DFT results

rutile SnO2 [P4_2/mnm], In_Sn-N_O pair, charge +3, C1 symmetry, atom: the defect's N, with 2 O and 1 In as neighbours by DFT-r2SCAN -> on-site force constant (stiffest axis, with all other atoms held) 37.0 eV/Å², on-site force constant (middle axis, with all other atoms held) 24.9 eV/Å², on-site force constant (softest axis, with all other atoms held) 6.55 eV/Å²
zinc-blende GaAs [F-43m], Cu on Ga's site next to N on As's site, charge -2, C3v symmetry, atom: the defect's N, with 3 Ga and 1 Cu as neighbours by DFT-r2SCAN -> on-site force constant (stiffest axis, with all other atoms held) 13.3 eV/Å², on-site force constant (middle axis, with all other atoms held) 13.3 eV/Å², on-site force constant (softest axis, with all other atoms held) 7.52 eV/Å²
wurtzite BeO [P63mc], B on Be's site next to interstitial H, charge -4, C1 symmetry, atom: the defect's B, with 1 H, 1 O and 5 Be as neighbours by DFT-r2SCAN (remark: the structure may be metastable in r2SCAN) -> on-site force constant (stiffest axis, with all other atoms held) 43.1 eV/Å², on-site force constant (middle axis, with all other atoms held) 26.1 eV/Å², on-site force constant (softest axis, with all other atoms held) 24.7 eV/Å²
cubic Y2O3 [Ia-3], Zr on Y's site next to interstitial H, charge 0, C1 symmetry, atom: the defect's H, with 4 Y and 6 O as neighbours by DFT-r2SCAN -> on-site force constant (stiffest axis, with all other atoms held) 4.97 eV/Å², on-site force constant (middle axis, with all other atoms held) 4.46 eV/Å², on-site force constant (softest axis, with all other atoms held) 3.10 eV/Å², harmonic zero-point energy with H less that with D 57 meV
diamond-cubic Ge [Fd-3m], Al on Ge's site next to interstitial F, at the measured lattice, charge 0, C1 but nearly Cs symmetry, atom: the defect's F, with 1 Al and 1 Ge as neighbours by DFT-r2SCAN (remark: the cell may be too small) -> on-site force constant (stiffest axis, with all other atoms held) 22.6 eV/Å², on-site force constant (middle axis, with all other atoms held) 2.74 eV/Å², on-site force constant (softest axis, with all other atoms held) 0.76 eV/Å²
bixbyite In2O3 [Ia-3], N on O's site next to N on O's site, charge +1, C2 symmetry, atom: one of the defect's two N, with 1 N, 3 In and 1 O as neighbours by DFT-r2SCAN -> on-site force constant (stiffest axis, with all other atoms held) 27.8 eV/Å², on-site force constant (middle axis, with all other atoms held) 9.83 eV/Å², on-site force constant (softest axis, with all other atoms held) 9.60 eV/Å²